First-principles data

According to rev-vdW-DF2, a sheet of SnO (space group Pmn21) (1 layer) has a cleavage energy E_cl of 0.30 J/m².
According to MACE-MPA-0 (machine-learned potential), the (11-20) surface plane of LaYSb2 (lanthanum yttrium antimonide) (space group R-3m, rhombohedral) (9.0 Å film) has a surface energy σ of 0.94 J/m².
At the PBEsol level, AuBe5-type ZrNi5 shows a highest spin magnetic moment among all atomic sites of 0.171 μB.
At the PBE level, a 2D sheet of Sn3PbSe4 (tin lead selenide) (remark: doubtful) shows a conduction band minimum below the vacuum level of 3.32 eV.
According to PBEsol, the (100) surface of InGa2Al2P5 (space group Imm2) (3.9 Å film) has an ionization energy of 5.47 eV.
At the revTPSS level, a neutral vacant tin site (site 1 of 2) in Sn5SiGe6 (space group P31m, trigonal) (36-atom cell, from the pure elements) (remark: doubtful: it includes the strain energy of another functional's geometry) shows a formation energy E_f of 2.04 eV.
According to HSEsol, TiSiC2 (11-20) (space group P3m1, trigonal) (4.9 Å film) has a computed minimum direct energy gap of 1.298 eV.
According to r2SCAN, a substitutional antimony impurity at the germanium site in WGeSi (space group I4mm, tetragonal) (1 in 9) (remark: doubtful: it includes the strain energy of another functional's geometry) has a substitution energy E_sub of 1.65 eV.
According to LDA, a 2D sheet of ordered W0.5Mo0.5S0.5Te1.5 (space group Cm, monoclinic) (1 layer) has a computed minimum direct energy gap of 1.137 eV.
According to MS2, a neutral native cadmium interstitial in ordered Cd0.75Mg0.25S0.5Se0.5 (space group Cmm2, orthorhombic) (32-atom cell, from the pure elements) (remark: doubtful: it includes the strain energy of another functional's geometry) has a formation energy E_f of 2.66 eV.
According to PET-OMAD-S (machine-learned potential), Al3PN2 (space group Cmc21, orthorhombic) has an E_f of -1.06 eV per atom.
According to r2SCAN, ordered Mg0.25Zn0.75F2 (space group Immm, orthorhombic) has an ω_max(Γ) of the simulation cell of 522.4 cm⁻¹ and a mixing energy relative to MgF2 and ZnF2 in the P42/mnm structure of 1.358 meV per atom.